DFT results

With r2SCAN+rVV10, we obtain for FeZnSb6 [C2/m] a minimum iron–antimony bond distance d_min of 2.53 Å and a minimum zinc–antimony bond distance d_min of 2.70 Å.
Calculations on CrMnB2 [Amm2] with r²SCAN yield a magnitude of the Mn quadrupole coupling constant of 10.1 MHz and a highest nuclear quadrupole resonance frequency of manganese of 2.68 MHz.
With r²SCAN, we obtain for PtB [P-3m1] a heat of formation of -0.20 eV/atom.
With r²SCAN, we obtain for Li4Np3VSe8 [R-3m] a DOS at E_F of 0.20 per eV per atom.
With r2SCAN+rVV10, we obtain for ThAgRbS3 [Cmcm] a shear modulus μ of 21.8 GPa, a Young's modulus of elasticity of 54.2 GPa, a transverse contraction ratio of 0.24, a mass per unit volume of 5.39 g/cm^3, a hydrostatic bulk modulus of 31.4 GPa and an A^U of 1.6.
With r²SCAN, we obtain for Y2Rh5GeB2 [P4/mbm] a volume of 14.1 Å³/atom.
Calculations on AlInCa2F8 [P2/m] with r2SCAN shifted to the HSE06 gap yield an energy at which direct absorption first reaches 1 per micrometre of 3.58 eV, a calculated blueshift of the absorption onset from the bandgap of 0.45 eV, an energy at which direct absorption first reaches 10 per micrometre of 3.64 eV, a coefficient of direct absorption for 589 nm light of 0.00 per μm and an ideal solar cell efficiency for a 0.5 μm thick absorber with direct absorption only of 0.8 %.
Calculations on Bi2ZnPtO6 [P21/c] with r²SCAN yield a stiffness coefficient c46 of -0.5 GPa.
Calculations on Rh2NiGe [Fm-3m] with r²SCAN yield a volume of 13.0 Å³/atom.
Calculations on La4Rh2Au5 [P2/m] with r²SCAN yield a ⟨V_Bader⟩(La) of 21.4 Å^3, a ⟨V_Bader⟩(Rh) of 21.9 Å^3 and a ⟨V_Bader⟩(Au) of 27.5 Å^3.
Calculations on LiTlAgBr3 [P21/m] with r2SCAN+rVV10 yield an electron m* at 16° relative to the c axis of 0.51 m_e, a m_e* along b of 0.66 m_e and an effective mass of conduction electrons along a direction inclined 16° to the reciprocal lattice vector a* of 1.5 m_e.
Calculations on Rh4Mg8Sr [I4/mmm] with r²SCAN yield a V_zz(Sr) of 2.02 ×10²¹ V/m², a η of the EFG at Sr of 0.00, a magnitude of the Sr quadrupole coupling constant of 14.9 MHz, a highest nuclear quadrupole resonance frequency of strontium of 2.49 MHz, a V_zz(Rh) of -14.8 ×10²¹ V/m² and a η of the EFG at Rh of 0.12.
With r2SCAN+rVV10, we obtain for UCl3·7H2O [P-1] a U-projected spin moment magnitude from a calculation with spin-orbit coupling of 2.46 μ_B and a net spin moment with SOC of 2.90 μB per formula unit.
With r²SCAN, we obtain for Ga4La3Ge4 [P2/m] a free-carrier plasma frequency of 2.37 eV, a r.m.s. Fermi speed of 6.00 ×10⁵ m/s, a resistivity–mean free path product (ρλ) of 55.0 ×10⁻¹⁶ Ω m², a lowest Drude plasma frequency of 1.41 eV, a plasma frequency along the direction where it is highest of 2.78 eV and a best-axis ρλ of 41.8 ×10⁻¹⁶ Ω m².
With r²SCAN, we obtain for ZnCaSbF [P4/nmm] a heat of formation of -1.90 eV/atom.
Calculations on IrBa4Se [C2/m] with r2SCAN+rVV10 yield a volume of 46.7 Å³/atom.